Computed values

Q: What does r2SCAN+rVV10 give for P-4m2 CdZnTe2(100) [zincblende (110)] on F-43m Li2AgSb(100)?
A: The ideal work of separation (W_sep) is 0.65 J/m2, the smallest cross-interface atomic separation is 2.62 angstrom and the interface dipole potential is 1.72 eV.

Q: What does r2SCAN+rVV10 give for a film of BaSrTi₂O₆(100) [perovskite (110)] on Rb₂S(110)?
A: The ideal work of separation (W_sep) is 0.58 J/m2, the smallest cross-interface atomic separation is 2.72 angstrom and the interface dipole potential is 1.93 eV.

Task: estimate the r2SCAN+rVV10 result for the Sr-terminated orthorhombic perovskite-structured SrHfO₃(101)–Mo(110) interface (remark: this method failed a lab check: a work of adhesion's change between two substrates).
Answer: separation work 1.09 J/m2, work of adhesion W_ad (at most 2γ_metal) 1.09 J/m2 and contact angle θ 133 degrees

Task: estimate the r2SCAN+rVV10 result for the Sr-terminated orthorhombic perovskite-structured SrZrO₃(010)–TiN(001) interface (remark: this method failed a lab check: a work of adhesion's change between two substrates).
Answer: separation work 0.96 J/m2, work of adhesion W_ad (at most 2γ_metal) 0.96 J/m2 and contact angle θ 117 degrees

Q: What does r2SCAN+rVV10 give for the rutile-structured SnO₂(110)–Cr(110) interface (remark: this method failed its lab check)?
A: The separation work is 2.74 J/m2, the work of adhesion W_ad (at most 2γ_metal) is 2.74 J/m2 and the contact angle θ is 97 degrees.

Q: What does r2SCAN+rVV10 give for a film of HoHg(110) on TlBiS₂(101̄4) (remark: this method failed a lab check: work of separation)?
A: The ideal work of separation (W_sep) is 2.10 J/m2.

Task: estimate the r2SCAN+rVV10 result for I4/mcm CuAl2(110) on R-3c Ga2O3(0001) (remark: this method failed a lab check: work of separation).
Answer: ideal work of separation (W_sep) 2.23 J/m2

Task: estimate the r2SCAN+rVV10 result for a film of CuAl₂(101) on MnAs(101̄0).
Answer: ideal work of separation (W_sep) 1.52 J/m2, smallest cross-interface atomic separation 2.32 angstrom and contact potential across the interface -0.25 eV

Task: estimate the r2SCAN+rVV10 result for the Sr-terminated orthorhombic perovskite-structured SrZrO₃(010)–RuAl(110) interface (remark: this method failed a lab check: a work of adhesion's change between two substrates).
Answer: separation work 0.99 J/m2, work of adhesion W_ad (at most 2γ_metal) 0.99 J/m2 and contact angle θ 129 degrees

Task: estimate the r2SCAN+rVV10 result for P63/mmc Ti3Al(10-10) on C2/m SrBi2O4(100) (remark: this method failed a lab check: work of separation).
Answer: ideal work of separation (W_sep) 1.33 J/m2

Q: What does r2SCAN+rVV10 give for a film of Tm₂O₂S(0001) on Sr₂Si(001)?
A: The ideal work of separation (W_sep) is 0.67 J/m2, the smallest cross-interface atomic separation is 2.54 angstrom and the interface dipole potential is 0.45 eV.

Q: What does r2SCAN+rVV10 give for a film of VIr₃(100) on PdAs₂(100)?
A: The ideal work of separation (W_sep) is 3.64 J/m2, the smallest cross-interface atomic separation is 2.40 angstrom and the contact potential across the interface is 0.15 eV.